Within r2SCAN meta-GGA, TlBSe<sub>3</sub> (Cc, No. 9) is found to have an electronic contribution to the dielectric constant from r2SCAN of 7.74.
AgHg2GaTe4 (I-42m) was studied in r2SCAN meta-GGA, where its electronic contribution to the dielectric constant from r2SCAN equals 13.45.
Within r2SCAN meta-GGA, CdCuAgSiTe<sub>4</sub> (I-4, No. 82) is found to have an electronic contribution to the dielectric constant from r2SCAN of 10.32.
Within r2SCAN meta-GGA, In<sub>2</sub>Mg<sub>3</sub>S<sub>6</sub> (C2/m, No. 12) is found to have an electronic contribution to the dielectric constant from r2SCAN of 6.06.
Within r2SCAN meta-GGA, K<sub>6</sub>Si<sub>2</sub>O<sub>7</sub> (P2<sub>1</sub>/c, No. 14) is found to have an electronic contribution to the dielectric constant from r2SCAN of 2.44.
Within r2SCAN meta-GGA, MgLa<sub>2</sub>O<sub>4</sub> (Cmce, No. 64) is found to have an electronic contribution to the dielectric constant from r2SCAN of 4.43.
SnZnLi<sub>2</sub>S<sub>4</sub> (I-4, No. 82) was studied in r2SCAN meta-GGA, where its electronic contribution to the dielectric constant from r2SCAN equals 4.69.
Sr<sub>4</sub>LiSi<sub>4</sub>N<sub>8</sub>F (P4nc, No. 104) was studied in r2SCAN meta-GGA, where its electronic contribution to the dielectric constant from r2SCAN equals 4.21.
Within r2SCAN meta-GGA, Cd<sub>2</sub>HgSe<sub>3</sub> (Cc, No. 9) is found to have an electronic contribution to the dielectric constant from r2SCAN of 8.32.
CaCO<sub>3</sub> (P-1, No. 2) was studied in r2SCAN meta-GGA, where its electronic contribution to the dielectric constant from r2SCAN equals 2.68. When CaCO3 (calcite, R-3c) is measured, the electronic permittivity is 2.182 (along c, extrapolated from visible refractive index, refractive index dispersion).
Within r2SCAN meta-GGA, TiC<sub>2</sub>O<sub>6</sub> (P2<sub>1</sub>/c, No. 14) is found to have an electronic contribution to the dielectric constant from r2SCAN of 4.18.
rhombohedral Al<sub>4</sub>C<sub>3</sub> was studied in r2SCAN meta-GGA, where its electronic contribution to the dielectric constant from r2SCAN equals 7.23.